DFT results

When copper titanium telluride (Cu₃TiTe₄) (#215) is calculated with r²SCAN+rVV10, the B0 is 35 GPa. We ran DFT (r2SCAN) on SrCaCu2O4 (Amm2) and found that its B0 is 107 GPa. When Chevrel Mo₆LiS₈ is calculated with DFT (r2SCAN), the B0 is 71 GPa. We ran DFT (r2SCAN) on the La-Pd-Cu compound LaPd₇Cu₅ (#44) and found that its B0 is 151 GPa. When the Er-Au compound ErAu (#63) is calculated with DFT (r2SCAN), the B0 is 96 GPa. We ran r²SCAN+U on magnesium titanium oxide (Mg₃Ti₉O₂₀) (#1) and found that its B0 is 175 GPa. When lanthanum yttrium antimonide (La₃YSb₄) (#65) is calculated with r²SCAN+rVV10, the B0 is 59 GPa. We ran DFT (r2SCAN) on Al2WO6 (P42/mnm) and found that its B0 is 241 GPa. When the Fe-Co-Ga compound FeCo₄Ga (#12) is calculated with DFT (r2SCAN), the B0 is 181 GPa. When Ba2TiGe2O8 (P4bm) is calculated with DFT (r2SCAN), the B0 is 78 GPa. We ran DFT (r2SCAN) on the Ca-Rh-Au compound Ca₇Rh₂Au₂ (#44) and found that its B0 is 44 GPa. When Ba3MgIn2 (P4/mmm) is calculated with DFT (r2SCAN), the B0 is 22 GPa.